First-principles data

| formula | space group | case | theory | remark | E_vac − E_CBM [eV] |
|---|---|---|---|---|---|
| CuAlSe2 (copper aluminium diselenide) | R3m | (11-20) surface, d_slab = 5.9 Å | HSEsol | doubtful: this k-mesh is coarse for a metal | 4.9 |
| strontium calcium oxide SrCa2O3 | P-3m1 | (10-10) surface, d_slab = 9.0 Å | DFT-HSE06 | - | 2.2 |
| CsIBr2 (cesium dibromoiodide) | R-3m | (11-20) surface, d_slab = 16.1 Å | DFT-r2SCAN | - | 4.0 |
| calcium lanthanum bismuth oxide Ca2LaBiO6 | R-3 | (11-20) surface, d_slab = 12.0 Å | PBEsol+D3(BJ) | - | 3.6 |
| gallium aluminum arsenide GaAl2As3 | Pmn21 | (100) surface, d_slab = 6.0 Å | DFT (LDA) | - | 5.0 |
| GeO2 (germania) | C2/m | (001) surface, d_slab = 6.0 Å | SOGGA | - | 5.3 |
| Al2SiSe | I-42d | (110) surface, d_slab = 8.0 Å | HSE03 | - | 4.1 |
| scandium bismuth sulfide ScBi3S6 | P21/m | (010) surface, d_slab = 7.7 Å | DFT-HSE06 | - | 4.0 |
| MgGeO3 (magnesium metagermanate) | P21/m | atomically thin sheet, thickness of 2 layers | r2SCAN+rVV10 | - | 4.2 |
| Sc2BiSbTe6 | - | sheet | LAK | doubtful | 4.7 |
| Mg2C (dimagnesium carbide) | Fm-3m | (110) surface, d_slab = 11.5 Å | DFT-PBEsol | - | 3.5 |
| Sn2PtS6 | - | neutral S vacancy (next to 1 Pt and 2 Sn) in a sheet, 27-atom cell | DFT-PBEsol | doubtful | 4.8 |
| ordered MgSe0.25Te0.75 | R3m | (11-20) surface, d_slab = 11.2 Å | DFT-PBEsol | - | 3.5 |
| YbH2O2Cl | P21/m | (010) surface, d_slab = 7.0 Å | SOGGA | 4f levels left out | 2.5 |
| RbY2TlS4 | P-6m2 | (11-20) surface, 6.0 Å film | DFT-PBEsol | - | 2.4 |
| CdZn4SSe4 | I-4m2 | (100) surface, 8.0 Å film | DFT (LDA) | - | 4.1 |